DFT results

## dissociation of adsorbed CH3C(CH)CH2 into adsorbed CH3C(CH)CH and H on the Al/Ir-terminated IrAl(110) surface
rev-vdW-DF2 results
C-H bond length in the transition state (breaking bond): 1.53 Å
magnitude of the imaginary frequency at the transition state in the rigid-slab approximation: 852 cm⁻¹
net charge on the adsorbate at the saddle point (Bader partitioning): -0.66 e
zero-point energy correction to the forward activation energy: -0.14 eV

## C–O bond cleavage in chemisorbed CO, leaving C and O adatoms on W(110)
optB88-vdW//rev-vdW-DF2 results
remark: the same calculation in rev-vdW-DF2 missed its lab check
activation energy from the adsorbed reactant: 0.63 eV
TS energy vs. gas-phase reactant: -1.31 eV

## gaseous MoS2, name: molybdenum disulfide
r2SCAN-D4//ωB97X-D3(BJ) results
remark: not checked against measurements
IP_vert: 8.18 eV
first adiabatic ionization energy: 8.11 eV
E(neutral) − E(anion) with both at the neutral equilibrium geometry: 2.19 eV
EA_ad: 2.55 eV
vertical detachment energy of the anion: 2.92 eV

## NiSi (space group Pnma), free-standing 2.34 nm thick (010) film, 14 atomic layers, 300 K, current along [100]
r²SCAN results
remark: not checked against measurements
ballistic conductance per unit width: 17.0 G₀/nm
Sharvin conductance per unit area: 0.564 ×10¹⁵ S/m²
ballistic conductance per area normalized to the bulk value: 0.871
σ/σ_bulk (same constant τ): 0.701